Calculated properties

At the optB88-vdW on rev-vdW-DF2 geometries level, an ordered monolayer of the thiol C18H38S (R-SH → RS* + H*, R = octadecyl, H* on a surface anion) on clean monoclinic ZrO$_2$(-111) (remark: this kind of calculation missed its lab check; at one density or more, protons moved, so the layer isn't quite the equation's product) shows a most favorable packing density by energy per molecule (2.25 or 4.51) of 2.25 molecules/nm².

According to r²SCAN+rVV10 on rev-vdW-DF2 geometries, an ordered monolayer of the sulfonic acid C18H38O3S (R-SO3H → RSO3* + H*, R = octadecyl, H* on a surface anion) on bare monoclinic HfO2(-111) (remark: this kind of calculation missed its lab check) has a most favorable packing density by energy per molecule (2.29 or 4.58) of 2.29 molecules/nm².

At the rev-vdW-DF2 level, an ordered monolayer of the alkyne C6H10 (R-C≡CH → RCC* + ½ H2, R = butyl) on clean Cu(100) (remark: this kind of calculation missed its lab check) shows a SAM packing density with the lowest energy per adsorbate (3.94 vs 4.51 vs 5.26) of 3.94 molecules/nm².

At the BEEF-vdW on rev-vdW-DF2 geometries level, an ordered monolayer of the phosphonic acid C12H27O3P (R-PO(OH)2 → RPO3H* + ½ H2, R = dodecyl) on clean TiN(100) surface (remark: this kind of calculation missed its lab check) shows a SAM packing density with the lowest energy per adsorbate (3.2 vs 3.74 vs 4.48) of 3.20 molecules/nm².

According to r²SCAN+rVV10 on rev-vdW-DF2 geometries, an ordered monolayer of the thiol C18H38S (R-SH → RS* + H*, R = octadecyl, H* on a surface anion) on clean monoclinic WO$_3$(001) (remark: this kind of calculation missed its lab check; at one density or more, protons moved, so the layer isn't quite the equation's product) has a most favorable packing density by energy per molecule (1.84 or 3.69) of 3.69 molecules/nm².

According to rev-vdW-DF2, an ordered monolayer of the thiol C8H18S (R-SH → RS* + H*, R = octyl, H* on a surface anion) on bare wurtzite ZnO(10-10) (remark: this kind of calculation missed its lab check) has a SAM packing density with the lowest energy per adsorbate (2.98 vs 3.98 vs 4.47) of 2.98 molecules/nm².

According to optB88-vdW on rev-vdW-DF2 geometries, an ordered monolayer of the phosphonic acid C8H19O3P (R-PO(OH)2 → RPO3* + H2, R = octyl) on clean W(110) (remark: this kind of calculation missed its lab check) has a SAM packing density with the lowest energy per adsorbate (3.54 vs 4.04 vs 4.72) of 4.72 molecules/nm².

At the r²SCAN+rVV10 on rev-vdW-DF2 geometries level, an ordered monolayer of the phosphonic acid C2H7O3P (R-PO(OH)2 → RPO3H* + ½ H2, R = ethyl) on clean Mo(110) (remark: this kind of calculation missed its lab check) shows a SAM packing density with the lowest energy per adsorbate (3.58 vs 4.09 vs 4.77) of 4.77 molecules/nm².

According to rev-vdW-DF2, an ordered monolayer of the phosphonic acid C12H11O3P (R-PO(OH)2 → RPO3H* + H*, R = biphenyl-4-yl, H* on a surface anion) on clean Cu$_2$O(111) surface (remark: this kind of calculation missed its lab check; a non-stoichiometric surface may be more stable; at one density or more, not every molecule is bonded to the surface; at one density or more, protons moved, so the layer isn't quite the equation's product; at one density or more, includes a rearrangement of the surface) has a most favorable packing density by energy per molecule (3.23 or 4.84) of 3.23 molecules/nm².

According to r²SCAN+rVV10 on rev-vdW-DF2 geometries, an ordered monolayer of the alkyne C12H5F17 (Si-H* + R-C≡CH → Si-CH=CHR*, R = 1H,1H,2H,2H-perfluorodecyl) on H–Si(111) (one H on each surface Si) (remark: this kind of calculation missed its lab check) has a SAM packing density with the lowest energy per adsorbate (2.23 vs 2.61 vs 3.13) of 3.13 molecules/nm².

At the rev-vdW-DF2 level, an ordered monolayer of the phosphonic acid C4H11O3P (R-PO(OH)2 → RPO3H* + ½ H2, R = butyl) on clean Co(0001) (remark: this kind of calculation missed its lab check) shows a SAM packing density with the lowest energy per adsorbate (3.17 vs 3.81 vs 4.76) of 4.76 molecules/nm².

At the BEEF-vdW on rev-vdW-DF2 geometries level, an ordered monolayer of the amine C4H11N (R-NH2 → RNH2*, R = butyl) on bare (101)-oriented anatase TiO$_2$ substrate (remark: this kind of calculation missed its lab check) shows a SAM packing density with the lowest energy per adsorbate (2.58 vs 3.45 vs 5.17) of 2.58 molecules/nm².